Calculated properties

an O vacancy in amorphous In-Ga-Zn oxide (In:Ga:Zn = 4:2:3) (168-atom sample no. 5, Fermi level at the conduction band minimum, against ½O2) was studied in HISS (remark: a learned potential made the glass; not checked against measurements), where its formation energy at the most stable site (charge +2) equals 2.89 eV and its formation energy at the most stable site (charge 0) equals 2.91 eV. Within HISS, an O vacancy in amorphous In-Ga-Zn oxide (In:Ga:Zn = 1:3:6) (154-atom sample no. 1, Fermi level at the conduction band minimum, against ½O2) (remark: a learned potential made the glass; not checked against measurements) is found to have a formation energy at the most stable site (charge +2) of 3.49 eV and a formation energy at the most stable site (charge 0) of 2.85 eV. Within HSE06 (relaxed in HSE06), an O vacancy in amorphous InGaZnO4 (cooled at 270 K/ps) (168-atom sample no. 2, Fermi level at the conduction band minimum, against ½O2) (remark: a learned potential made the glass; not checked against measurements) is found to have a formation energy at the most stable site (charge 0) of 2.37 eV. H_i in a-In-Ga-O (In:Ga = 1:1) (mean over samples, Fermi level at the conduction band minimum, against ½H2) was studied in HISS (remark: a learned potential made the glass; not checked against measurements), where its formation energy at the most stable site (charge +1) equals -0.89 eV and its formation energy at the most stable site (charge -1, counting only the hydride at -1) equals 0.50 eV. H_i in a-In-Zn-O (In:Zn = 1:2) (N = 156 atoms, sample 5, E_F − E_CBM = 0, with respect to ½H2) was studied in DD-PBE0 (remark: a learned potential made the glass; not checked against measurements), where its formation energy at the most stable site (charge +1) equals -1.00 eV and its formation energy at the most stable site (charge -1, counting only the hydride at -1) equals 0.74 eV. H interstitial in 2:3:1 (In:Ga:Zn) amorphous In-Ga-Zn oxide (N = 174 atoms, sample 7, E_F − E_CBM = 0, with respect to ½H2) was studied in HSE06 (relaxed in HSE06) (remark: a learned potential made the glass; not checked against measurements), where its formation energy at the most stable site (charge +1) equals -1.03 eV, its formation energy at the most stable site (charge -1, counting only the hydride at -1) equals 0.43 eV and its formation energy at the most stable site (charge -1, as a hydroxyl beside two trapped electrons) equals 0.26 eV. H interstitial in 2:1:3 (In:Ga:Zn) amorphous In-Ga-Zn oxide (N = 162 atoms, sample 3, E_F − E_CBM = 0, with respect to ½H2) was studied in HISS (remark: a learned potential made the glass; not checked against measurements; includes a lasting rearrangement of the glass), where its formation energy at the most stable site (charge -1, as a hydroxyl beside two trapped electrons) equals 0.03 eV. an O vacancy in amorphous In-Ga-Zn oxide (In:Ga:Zn = 3:2:1) (174-atom sample no. 6, Fermi level at the conduction band minimum, against ½O2) was studied in HSE06 (relaxed in HSE06) (remark: a learned potential made the glass; not checked against measurements), where its formation energy at the most stable site (charge +2) equals 2.01 eV and its formation energy at the most stable site (charge 0) equals 2.56 eV. Within HSE06 (relaxed in HSE06), H interstitial in 2:2:1 (In:Ga:Zn) amorphous In-Ga-Zn oxide (N = 168 atoms, sample 5, E_F − E_CBM = 0, with respect to ½H2) (remark: a learned potential made the glass; not checked against measurements) is found to have a formation energy at the most stable site (charge +1) of -1.26 eV and a formation energy at the most stable site (charge -1, counting only the hydride at -1) of 0.41 eV. V_O defect in amorphous Ga-Zn oxide, Ga/Zn = 2/1 (N = 168 atoms, sample 1, E_F − E_CBM = 0, with respect to ½O2) was studied in r2SCAN (remark: a learned potential made the glass; not checked against measurements), where its formation energy at the most stable site (charge +2) equals 2.82 eV and its formation energy at the most stable site (charge 0) equals 2.91 eV. Within HSE06 (relaxed in HSE06), V_O defect in amorphous In-Ga oxide, In/Ga = 1/2 (N = 180 atoms, sample 1, E_F − E_CBM = 0, with respect to ½O2) (remark: a learned potential made the glass; not checked against measurements) is found to have a formation energy at the most stable site (charge 0) of 2.55 eV. H interstitial in 5:1:3 (In:Ga:Zn) amorphous In-Ga-Zn oxide (N = 168 atoms, sample 3, E_F − E_CBM = 0, with respect to ½H2) was studied in r2SCAN (remark: a learned potential made the glass; not checked against measurements), where its formation energy at the most stable site (charge +1) equals -1.52 eV and its formation energy at the most stable site (charge -1, counting only the hydride at -1) equals 1.36 eV. Within HSE06, oxygen vacancy in amorphous indium–gallium–zinc oxide (In:Ga:Zn atomic ratio 4:1:1) (N = 174 atoms, sample 3, E_F − E_CBM = 0, with respect to ½O2) (remark: a learned potential made the glass; not checked against measurements) is found to have a formation energy at the most stable site (charge +2) of 1.97 eV and a formation energy at the most stable site (charge 0) of 2.63 eV. H_i in a-Ga-Zn-O (Ga:Zn = 5:1) (N = 174 atoms, sample 6, E_F − E_CBM = 0, with respect to ½H2) was studied in HSE06 (remark: a learned potential made the glass; not checked against measurements), where its formation energy at the most stable site (charge +1) equals -0.82 eV and its formation energy at the most stable site (charge -1, counting only the hydride at -1) equals 0.12 eV.